1. second intermediate (INT2) in Si-N bond cleavage by OH⁻(aq) in silicon nitride represented by the cluster Si(OH)3-NHSiH3, 6 further explicit waters, etchant at 1 mol/L, associative path; at this point: adduct: B3LYP-D4/C-PCM Si–N(leaving group) distance 2.155 angstrom
2. second saddle point along the path for aqueous-phase Si–N cleavage by HF2⁻ in a Si(OH)3–NH2 cluster representing silicon nitride, 1 further explicit water, etchant at 1 mol/L, associative path; at this point: 2 H transfers: B3LYP-D4/C-PCM Si–N(leaving group) distance 1.802 angstrom, magnitude of the imaginary vibrational frequency 897 cm⁻¹
3. the second transition state in the aqueous cleavage of the Si-N bond of Si(OH)3-NHSiH3 (a cluster model of silicon nitride) by OH⁻, 1 further explicit water, etchant at 1 mol/L, associative path; at this point: H transfer: B3LYP-D4/C-PCM Si–N(leaving group) distance 1.956 angstrom, magnitude of the imaginary vibrational frequency 918 cm⁻¹
4. the second transition state in the aqueous cleavage of the Si-N bond of SiCl(OH)2-NHSiH3 (a cluster model of nitride with leftover Cl) by HF with H3PO4, 3 further explicit waters, etchant at 1 mol/L, its parts already together, associative path; at this point: H transfer: B3LYP-D4/C-PCM Si–N(leaving group) distance 1.791 angstrom, magnitude of the imaginary vibrational frequency 843 cm⁻¹
5. the first transition state in the aqueous cleavage of the Si-N bond of Si(CH3)(NH2)2-NHSiH3 (a cluster model of SiCN) by HF2⁻ with NH4⁺, 3 further explicit waters, etchant at 1 mol/L, its parts already together, associative path; at this point: Si-F forms: B3LYP-D4/C-PCM Si–N(leaving group) distance 1.718 angstrom, magnitude of the imaginary vibrational frequency 117 cm⁻¹, bond-forming Si–F distance 2.262 angstrom, angle between the incoming and leaving groups at the reaction center 78 deg
6. transition state of the gas-phase reaction Mo(N(CH3)2)4 + cyclo[NHSiH2NHSiH2] → Mo(NHSiH2NHSiH2N(CH3)2)(N(CH3)2)3, singlet path, step 1 of 2; second reactant: a molecular model of a silazane ring of two Si; surface modeled: silicon nitride: ωB97X-D3(BJ) Si-N internuclear distance for the bond formed in going from reactants to products 2.18 angstrom, Mayer bond order of the Si–N bond formed in the reaction 0.38
7. the third transition state in the aqueous cleavage of the Si-N bond of SiF2-NH in the ring SiF2NH(SiH2NH) (a cluster model of silicon nitride) by water (helped by H3PO4), 3 further explicit waters, etchant at 1 mol/L, associative path; at this point: Si-O forms: B3LYP-D4/C-PCM Si–N(leaving group) distance 1.744 angstrom, magnitude of the imaginary vibrational frequency 97 cm⁻¹, bond-forming Si–O distance 2.659 angstrom, angle between the incoming and leaving groups at the reaction center 80 deg
8. third transition state in the aqueous cleavage of the Si-N bond of Si(NHSiH3)2(NH2)-NHSiH3 (a cluster model of silicon nitride) by two HF, 3 further explicit waters, etchant at 1 mol/L, its parts already together, associative path; at this point: Si-N breaks: B3LYP-D4/C-PCM Si–N(leaving group) distance 2.489 angstrom, magnitude of the imaginary vibrational frequency 157 cm⁻¹
9. TS1 of aqueous Si–N scission by OH⁻ with N(CH3)4⁺ in the SiN cluster model Si(NH2)(OH)2–N(SiH3)2, 3 further explicit waters, etchant at 1 mol/L, its parts already together, associative path; at this point: Si-O forms: B3LYP-D4/C-PCM Si–N(leaving group) distance 1.774 angstrom, magnitude of the imaginary vibrational frequency 170 cm⁻¹, bond-forming Si–O distance 2.404 angstrom, angle between the incoming and leaving groups at the reaction center 176 deg